First-principles data

compound	space group	functional	remark	ΔH_f [eV/atom]
orthorhombic HgZn2S2Te	Imm2, orthorhombic	r2SCAN+SOC	doubtful: it includes the strain energy of another functional's geometry	-0.60